Calculated properties

In6Ga2N5As3 (space group P3m1)
functional: PBEsol
DOS near E_F (about ±0.4 eV): 0.133 states/eV per atom

Nb₃Ta₃AsP₅ (space group Cm), neutral phosphorus-on-tantalum antisite (site 1 of 3), 36-atom simulation cell
functional: r2SCAN
mean outward relaxation of the nearest neighbours around the defect: 0.006 Å
displacement d_max of the most displaced host atom: 0.070 Å

HfTe2 (space group R-3m)
functional: GAM
DOS near E_F (about ±0.2 eV): 0.261 states/eV per atom
Fermi-surface average of v_F: 4.468 10⁵ m/s

Mg3Cd2Zn3O8 (space group Pm), Al substituting for Zn (site 3 of 3), 1 in 6
functional: HSE06
theoretical maximum gap around the Fermi energy: 2.026 eV
theoretical energy gap between occupied and unoccupied states: 0.000 eV

L12 Cu₃Au (space group Pm3̄m), beryllium substituting for copper, 1-in-24 replacement
functional: r2SCAN+SOC
ΔE_sub: 0.07 eV

RhTeBr (space group C2/m), nanosheet, thickness 1 layer
functional: r2SCAN+D3(BJ)
conduction-band effective mass: 0.38 m₀

titanium disilicide (space group C2/c), niobium substituting for titanium, 1-in-10 replacement
functional: PBEsol
DOS near E_F (about ±0.4 eV): 0.309 states/eV per atom

TaNiSr₂O₆ (space group I4/m)
functional: HISS
maximum spin magnetic moment on a single atom: 0.924 μ_B

NiAs-type AlP (space group P63/mmc), (10-10) surface, 15.5 Å film
functional: r2SCAN
DOS near E_F (about ±0.2 eV): 0.173 states/eV per atom

L12 Ni3Sn (space group Pm-3m), W substituting for Ni, 1 in 24
functional: r2SCAN-L
DOS near E_F (about ±0.4 eV): 0.753 states/eV per atom

Ni₂Pt₂Fe(112̄0) slab (space group R3m), film 9.3 angstroms in thickness
functional: r2SCAN
γ_surf: 2.10 J/m²

ZnCdMg₆O₈ (space group C2/m), neutral interstitial fluorine atom, 32-atom simulation cell
functional: r2SCAN+D4
total magnetization of the cell: 1 μ_B
maximum spin magnetic moment on a single atom: 0.520 μ_B